r2SCAN+rVV10 shifted to the HSE06 gap predicts that K3PmHo2S6 (#12) (remark: 4f levels left out) has an onset of direct absorption at 1 per μm of 3.83 eV, a calculated onset above band gap of 0.64 eV, an onset of direct absorption at 10 per μm of 3.94 eV, a direct absorption at 589 nm of 0.00 per μm and an efficiency of an ideal solar cell 0.5 μm thick by direct absorption of 0.2 %.

DFT (r2SCAN) predicts that Y12Co6Pb (Im-3) has a calculated band gap with spin-orbit coupling of 0.00 eV.

r2SCAN+rVV10 predicts that ZnIn2SeS3 (#10) has a bulk over shear modulus of 2.17, a longitudinal sound speed of 3.92 km/s, a transverse sound speed of 2.09 km/s, a mean sound speed of 2.34 km/s, a Debye temperature of 242 K and a minimum lattice thermal conductivity of 0.55 W/(m K).

DFT (r2SCAN) gives Mg2Ag7 (#63) a field gradient Vzz (Mg) of -0.15 ×10²¹ V/m², a field gradient's asymmetry (Mg) of 0.19, a quadrupole coupling size (Mg) of 0.708 MHz and a highest NQR line (Mg) of 0.211 MHz.

DFT (r2SCAN) predicts that La2WC2 (#136) has a resistivity times mean free path along worst axis of 79.4 ×10⁻¹⁶ Ω m².

r2SCAN+U+rVV10 shifted to the HSE06 gap predicts that Rb3Mn2Br5Cl2 (#139) has a refractive index at long wavelengths of 1.77, an electronic permittivity of 3.12, a refractive index at 589 nm of 1.80, a birefringence at long wavelengths of 0.018, a birefringence at 589 nm of 0.021 and a Abbe number of 30.

DFT (r2SCAN) predicts that BaCu2F8 (I-4) has a mean Bader basin volume (Ba) of 22.9 Å³, a mean Bader basin volume (Cu) of 10.0 Å³ and a mean Bader basin volume (F) of 14.3 Å³.

DFT (r2SCAN) gives Zn3Sb4O6F6 (#217) an elastic constant (C11) of 126 GPa, an elastic constant (C12) of 58.7 GPa and an elastic constant (C44) of 27.4 GPa.